Crystal, Symmetry, Method, Remark, Energy of formation [eV per atom]
Ta2CSi, Pmc21, optB88-vdW, doubtful: it includes the strain energy of another functional's geometry, -0.15
AlGa2NAs2, I-4m2, r2SCAN, doubtful: it includes the strain energy of another functional's geometry, -0.30
Na2Hg2CTe, P-6m2, vdW-DF-cx, doubtful: it relaxed to a cell whose proportions differ from the given one's by over 8%, 0.57
cubic double perovskite FeCoLa2O6, -, PBE, -, -2.28